Computed values

Task: estimate the r2SCAN result for Gd2Co3Ge5 (space group C2/c, monoclinic).
Answer: NN Co–Ge separation 2.32 angstrom and NN Gd–Ge separation 2.89 angstrom